First-principles data

Formula & Symmetry & Case & Method & Remark & Binding energy of the solute–vacancy pair (positive values mean binding) [eV] \\
\hline
NiSi2 & Fm-3m & Sc migration by the vacancy mechanism, starting from Sc on Ni's site and a vacancy of Ni, whose lowest pair has Sc moved to Si's site & PBEsol on r2SCAN geometries & not checked against measurements; the host rearranges differently round the pair and the lone vacancy & 1.87 \\